Calculated properties

Compound & Case & Functional & Remark & Result \\
\hline
Si₂N₂O & primary O recoil, sinoite lattice with c < b < a, 2-fold Si-coordinated site, cell size 200 atoms, temperature 0 K, [-0.15 1 0.99] knock-on, 64° off the vector to a bonded neighbour, O atom 3.3 Å ahead with a lateral offset of 0.7 Å, one simulation with 15.7 eV transferred to the struck atom & r2SCAN molecular dynamics & - & number of vacant N sites left 0.00; number of vacant O sites left 1; number of vacant Si sites left 0.00; number of atoms left out of place (interstitial, shifted or on another element's site) 2; number of atoms that took a like atom's site 0.00; final distance of the struck atom from its site 2.8 Å \\
bcc Mo Σ17(530)/[001] symmetric tilt GB with Ta solute atoms & 1.15 at/nm² of solute & RPBE & the same calculation in r2SCAN missed its lab check & segregation energy from its most stable site in bulk Mo (negative if bound) (most stable site) -0.08 eV \\